| formula | symmetry | case | theory | result |
|---|---|---|---|---|
| Mo2Si | #129 | - | r2SCAN | density of states within about 0.2 eV of the Fermi level 0.682 states/eV per atom; Drude plasma energy (mean over directions) 4.066 eV; Drude plasma energy (in the basal plane) 4.700 eV; Drude plasma energy (along c) 2.326 eV; resistivity times mean free path, ρλ (mean over directions) 11.92 10⁻¹⁶ Ω m²; resistivity times mean free path, ρλ (in the basal plane) 9.334 10⁻¹⁶ Ω m² |
| CaAu2 | Imma | - | r2SCAN | density of states within about 0.2 eV of the Fermi level 0.295 states/eV per atom |
| rhodium aluminide | #123 | - | HSE06 | density of states within about 0.2 eV of the Fermi level 0.178 states/eV per atom; mean Fermi velocity 7.218 10⁵ m/s |
| ScPdCuGe2 | #119 | (001) biaxial strain, ε = -2.4% | r2SCAN+D3(BJ)-ATM | density of states within about 0.2 eV of the Fermi level 0.348 states/eV per atom; energy relative to the unstrained cell 10.07 meV/atom; mean in-plane stress, positive in tension -4.287 GPa |
| WRh3 | #194 | - | HISS+SOC | density of states within about 0.2 eV of the Fermi level 0.545 states/eV per atom |
| Au2Cu2SnBi | I4mm | - | r2SCAN | density of states within about 0.2 eV of the Fermi level 0.301 states/eV per atom |
| LaYPt2 | #38 | - | HISS | density of states within about 0.2 eV of the Fermi level 0.531 states/eV per atom; mean Fermi velocity 5.572 10⁵ m/s |
| LaZn2HgSi | #107 | - | r2SCAN+SOC | density of states within about 0.2 eV of the Fermi level 0.250 states/eV per atom |
| CuSiSO2 | Pmc21 | at 2 GPa | rMS-RPBEl | density of states within about 0.2 eV of the Fermi level 0.299 states/eV per atom; spin polarisation near the Fermi level -72.30 % |
| V3Fe | Pm-3n | -1.5% biaxial strain in the (001) plane | r2SCAN | density of states within about 0.2 eV of the Fermi level 0.749 states/eV per atom; energy relative to the unstrained cell 8.637 meV/atom; mean in-plane stress, positive in tension -7.742 GPa |
| MoAlSi | #153 | in the unit cell of TaAlSi | r2SCAN | density of states within about 0.2 eV of the Fermi level 0.557 states/eV per atom |
| Zr2AuAg | #123 | - | HSE06 | density of states within about 0.2 eV of the Fermi level 0.927 states/eV per atom; mean Fermi velocity 5.257 10⁵ m/s |
| Sr2Cu2CdO2S2 | I4/mmm | on the lattice of Sr2Cu2ZnO2S2 | AM05 | density of states within about 0.2 eV of the Fermi level 0.051 states/eV per atom |
| Sc2NiIn | #123 | - | AM05 | density of states within about 0.2 eV of the Fermi level 0.625 states/eV per atom; mean Fermi velocity 4.431 10⁵ m/s |
| 1T-silicon ditelluride | #164 | +2% uniaxial strain parallel to [11-20] | HISS+SOC | density of states within about 0.2 eV of the Fermi level 0.274 states/eV per atom; mean Fermi velocity 4.630 10⁵ m/s |
| CaMgRh2Ge2 | #164 | - | PBEsol | density of states within about 0.2 eV of the Fermi level 0.555 states/eV per atom; shear modulus (Hill average) 46.22 GPa; Young's modulus (Hill average) 117.1 GPa; elastic constant C11 198.2 GPa; elastic constant C12 75.04 GPa; elastic constant C13 37.71 GPa |
| TaMo5 | Cmmm | - | LDA | density of states within about 0.2 eV of the Fermi level 0.523 states/eV per atom |
| Au3Ag2In | #187 | [11-20], [0001] shear strain component = +2.25% | WC | density of states within about 0.2 eV of the Fermi level 0.280 states/eV per atom; energy relative to the unstrained cell 0.843 meV/atom; shear stress 0.685 GPa |
| Ag5Cu3 | #123 | -1.5% uniaxial strain parallel to [110] | r2SCAN+D4 | density of states within about 0.2 eV of the Fermi level 0.258 states/eV per atom; energy relative to the unstrained cell 0.442 meV/atom; uniaxial stress, positive in tension -0.946 GPa |
| zirconium carbide | #191 | - | r2SCAN | density of states within about 0.2 eV of the Fermi level 0.448 states/eV per atom; Drude plasma energy (mean over directions) 4.849 eV; Drude plasma energy (in the basal plane) 5.016 eV; Drude plasma energy (along c) 4.496 eV; resistivity times mean free path, ρλ (mean over directions) 12.31 10⁻¹⁶ Ω m²; resistivity times mean free path, ρλ (in the basal plane) 11.82 10⁻¹⁶ Ω m² |
| Sr2PdAl | #160 | - | r2SCAN+D3(BJ)-ATM+SOC | density of states within about 0.2 eV of the Fermi level 0.794 states/eV per atom; mean Fermi velocity 4.202 10⁵ m/s |
| MoSi2-type Zr2Pd | I4/mmm | - | BEEF-vdW | density of states within about 0.2 eV of the Fermi level 0.765 states/eV per atom; mean Fermi velocity 3.750 10⁵ m/s |
| YNi2Al | P4/mmm | - | mBEEF | density of states within about 0.2 eV of the Fermi level 0.580 states/eV per atom; mean Fermi velocity 4.805 10⁵ m/s |
| CuNb2S5O | #1 | +4.5% uniaxial strain parallel to [010] | PBEsol+U | density of states within about 0.2 eV of the Fermi level 0.324 states/eV per atom |